Simulation summary

## B<sub>4</sub>AsP<sub>3</sub> (space group P-43m, no. 215)
DFT-HSE06 results
strong-absorption onset (α = 10 μm⁻¹): 4.337 eV
reflectance at 589 nm: 24.15 %
index of refraction n for 589 nm light: 2.933
extinction coefficient k at 589 nm: 0.006
index of refraction n for 193 nm light: 4.812
extinction coefficient k at 193 nm: 1.627

## LaAg<sub>3</sub>Sb<sub>2</sub> (space group P-3m1, no. 164), (10-10)-oriented surface, 16.0 Å film
PBEsol+D3 results
WF: 4.08 eV